Computed values

- Na₂InBiI₆ (sodium indium bismuth iodide) [R3, rhombohedral], Si dopant on a Bi site (SiBi), on 1 of 4 sublattice sites: PET-OMat-S (machine-learned potential) substitution energy 1.51 eV
- WSTe, Bi dopant on a Te site (BiTe) in a sheet, on 1 of 12 sublattice sites: DFT (r2SCAN) substitution energy 1.61 eV
- LaRu₂In₂B (lanthanum ruthenium indium boride) [P4/mmm, tetragonal], P dopant on a B site (PB), on 1 of 4 sublattice sites: PET-OMat-S (machine-learned potential) substitution energy -0.86 eV
- Co₃CuAl₄ intermetallic [P2/m, monoclinic], Pt dopant on a Cu site (PtCu), on 1 of 4 sublattice sites: DFT (r2SCAN) substitution energy -1.33 eV
- Mg₄La₂PdAu intermetallic [Amm2, orthorhombic], Pt dopant on an Au site (PtAu), on 1 of 4 sublattice sites: DFT-PBEsol substitution energy -0.72 eV
- SeO2 [Pmc21], Al substituting for Se (site 2 of 2), 1 in 8: PBEsol+D3 (remark: doubtful: it includes the strain energy of another functional's geometry) substitution energy -3.69 eV
- Rh₅PtAl₆ intermetallic [C2/m, monoclinic], Pb dopant on an Al site (PbAl) (next to 6 Al, 2 Pt and 6 Rh), on 1 of 18 sublattice sites: BEEF-vdW substitution energy 3.76 eV
- ordered In₀.₈Ga₀.₂P₀.₈Sb₀.₂ [Cm, monoclinic], Se dopant on a P site (SeP) (site 2 of 4), on 1 of 12 sublattice sites: DFT-PBEsol substitution energy 0.19 eV
- Ca₂Mg₃Ir intermetallic [P6₃/mmc, hexagonal], La dopant on a Ca site (LaCa), on 1 of 12 sublattice sites: r²SCAN+D3(BJ)-ATM+SOC (remark: doubtful: it includes the strain energy of another functional's geometry) substitution energy -0.20 eV
- ZnO2 [Pa-3], B substituting for Zn, 1 in 8: DFT (LDA) (remark: doubtful: it includes the strain energy of another functional's geometry) substitution energy 0.21 eV
- Ni [Fm-3m], Nb substituting for Ni, 1 in 27: OFR2 (remark: doubtful: it includes the strain energy of another functional's geometry) substitution energy -0.69 eV
- CaLaGaSi (calcium lanthanum gallium silicide) [Amm2, orthorhombic], Ge dopant on a Si site (GeSi), on 1 of 7 sublattice sites: DFT (LDA) (remark: doubtful: it includes the strain energy of another functional's geometry) substitution energy -0.29 eV
- dihafnium silicide (Hf₂Si) [I4/mcm, tetragonal], Ag dopant on a Hf site (AgHf), on 1 of 16 sublattice sites: DFT (r2SCAN) substitution energy 2.66 eV
- Sc₅ZrN₆ (scandium zirconium nitride) [C2/m, monoclinic], C dopant on a N site (CN) (site 2 of 2), on 1 of 18 sublattice sites: SevenNet-0 (machine-learned potential) substitution energy 2.76 eV
- In₄GaAlN₆ (indium gallium aluminum nitride) [R3, rhombohedral], Pb dopant on an In site (PbIn) (site 2 of 2), on 1 of 8 sublattice sites: MS-B86bl (remark: doubtful: it includes the strain energy of another functional's geometry) substitution energy 1.77 eV
- ordered In₀.₂₅Ga₀.₅Al₀.₂₅P [I-4, tetragonal], Si dopant on a P site (SiP), on 1 of 16 sublattice sites: PET-OMat-S (machine-learned potential) substitution energy 1.68 eV
- ordered Sn₀.₅Ge₀.₅Te [Cm, monoclinic], Sb dopant on a Sn site (SbSn) (site 3 of 4), on 1 of 12 sublattice sites: SG4 (remark: doubtful: it includes the strain energy of another functional's geometry) substitution energy 0.87 eV
- Si11C [P-4m2], Ge substituting for Si (site 4 of 6), 1 in 44: SevenNet-l3i5 (machine-learned potential) substitution energy 0.08 eV
- ZrTaSe₄ (zirconium tantalum selenide) [P-3m1, trigonal], Bi dopant on a Se site (BiSe) (next to 3 Ta), on 1 of 16 sublattice sites: r²SCAN+SOC (remark: doubtful: it includes the strain energy of another functional's geometry) substitution energy 1.90 eV
- TiAu₂ intermetallic [I4/mmm, tetragonal], Lu dopant on an Au site (LuAu), on 1 of 18 sublattice sites: AM05 (remark: doubtful: it includes the strain energy of another functional's geometry) substitution energy 1.62 eV
- Ba₄CaNb₃O₁₂ (barium calcium niobium oxide) [Im-3m, cubic], Zr dopant on a Nb site (ZrNb), on 1 of 6 sublattice sites: PET-MAD-S 1.6 (machine-learned potential) substitution energy -2.25 eV
- ordered Mg₀.₂₅Zn₀.₇₅Se₀.₅Te₀.₅ [P3m1, trigonal], Sb dopant on a Zn site (SbZn) (next to 1 Se and 3 Te), on 1 of 12 sublattice sites: MACE-MPA-0 (machine-learned potential) substitution energy 2.32 eV
- Sn3Si5Ge8 [Pm], Ga substituting for Si (site 3 of 5), 1 in 10: DFT-PBEsol substitution energy -0.19 eV
- Ti₄NbNi₃Ge₄ (titanium niobium nickel germanide) [Pm, monoclinic], Pd dopant on a Ni site (PdNi) (3-fold site), on 1 of 6 sublattice sites: hybrid DFT (HSE06) substitution energy -0.48 eV